DFT results

Zr4Sn4Fe2CoNi (P4) was studied in r2SCAN, where its near-Fermi-level density of states (DOS, window half-width ≈ 0.4 eV) equals 0.612 states/eV per atom, its degree of spin polarisation around EF equals -11.33 % and its maximum local spin moment equals 2.282 Bohr magnetons.

Substitutional Ge on the O site (site 3 of 5) in monoclinic Y2O3 (C2/m) (1 in every 27 substituted) was studied in r2SCAN, where its net μ_spin per cell equals 2 Bohr magnetons and its maximum local spin moment equals 0.753 Bohr magnetons.

Within r²SCAN+SOC, the (110) surface of Nb3Ru4Al (P4/mmm) (8.7 Å film) (remark: doubtful) is found to have a near-Fermi-level density of states (DOS, window half-width ≈ 0.2 eV) of 0.513 states/eV per atom.

InGa2P2Sb (Cm) was studied in r2SCAN, where its formation energy from the elements equals -0.35 eV/atom.